{"compound": "K3Tc2O4F3", "space_group": "I4/mmm", "method": "HSE06", "theoretical band gap [eV]": 1.83}
{"compound": "monoclinic Pd7Co2Te6", "space_group": "C2", "method": "r2SCAN", "theoretical band gap [eV]": 0.00}
{"compound": "orthorhombic In5Ru2Mg3", "space_group": "Pmm2", "method": "r2SCAN", "theoretical band gap [eV]": 0.00}
{"compound": "tetragonal ZrSiSe4", "space_group": "I41/acd", "method": "r²SCAN+rVV10", "theoretical band gap [eV]": 0.89}
{"compound": "rhombohedral NaAlC2O6", "space_group": "R-3", "method": "HSE06", "theoretical band gap [eV]": 6.85}
{"compound": "triclinic Fe17ZnMg6O31N", "space_group": "P1", "method": "r2SCAN", "theoretical band gap [eV]": 0.99}
{"compound": "rhombohedral MoScSr3O6", "space_group": "R-3c", "method": "HSE06", "theoretical band gap [eV]": 2.38}
{"compound": "CsLiFeCrV2O9", "space_group": "P21/m", "method": "HSE06", "theoretical band gap [eV]": 3.12}
{"compound": "hexagonal Sc9B", "space_group": "P6322", "method": "r2SCAN", "theoretical band gap [eV]": 0.00}
{"compound": "monoclinic Sn2Sb2Te5", "space_group": "C2/m", "method": "r²SCAN+rVV10", "theoretical band gap [eV]": 0.00}
{"compound": "triclinic TiZrAu2O5", "space_group": "P-1", "method": "r²SCAN+U", "theoretical band gap [eV]": 0.47}
{"compound": "orthorhombic K2ZnO3", "space_group": "Cmc21", "method": "HSE06", "theoretical band gap [eV]": 3.87}
{"compound": "triclinic NiCuF7", "space_group": "P-1", "method": "r²SCANh", "theoretical band gap [eV]": 1.50}
{"compound": "hexagonal Ga2Nb3LaB4", "space_group": "P-6m2", "method": "r2SCAN", "theoretical band gap [eV]": 0.00}
{"compound": "monoclinic MgY2SiO6", "space_group": "P21", "method": "r²SCAN+U", "theoretical band gap [eV]": 4.40}
{"compound": "Ba2Mn2O5", "space_group": "C2", "method": "r2SCAN", "theoretical band gap [eV]": 1.41}